DFT results

At the PBEsol level, AuCa$_2$O$_2$I in R-3m shows an elastic-constant Debye temperature T$_D$ of 242.1 K.

At the HSE06 level, ZnCuLa$_2$N in P4/mmm shows an elastic-constant Debye temperature T$_D$ of 311.2 K.

At the PBEsol level, AlZr$_2$Ag in P4/mmm shows an elastic-constant Debye temperature T$_D$ of 334.7 K.

According to PBEsol, ordered AlCuSTe$_{0.5}$Se$_{0.5}$ in Cm has an elastic-constant Debye temperature T$_D$ of 280.0 K.

At the HISS level, CaCoS2O8 in C2/m shows an elastic-constant Debye temperature T$_D$ of 460.6 K.

According to PBEsol, CoIn2 in P4/mmm has an elastic-constant Debye temperature T$_D$ of 312.3 K.

According to PBEsol, BeNa$_2$S$_2$ in Ibam has an elastic-constant Debye temperature T$_D$ of 392.3 K.

According to HSE06, GaAuNi$_2$ in P4/mmm has an elastic-constant Debye temperature T$_D$ of 351.1 K.

At the PBEsol level, Pb2IrBiO6 in R-3 shows an elastic-constant Debye temperature T$_D$ of 277.3 K.

At the HSE06 level, NaLaTe2 in R-3m shows an elastic-constant Debye temperature T$_D$ of 182.5 K.

At the rVV10 level, SnMgS$_2$ in P6$_3$mc shows an elastic-constant Debye temperature T$_D$ of 218.3 K.

At the PBEsol level, GaHg$_2$CsSe$_4$ in I222 shows an elastic-constant Debye temperature T$_D$ of 127.6 K.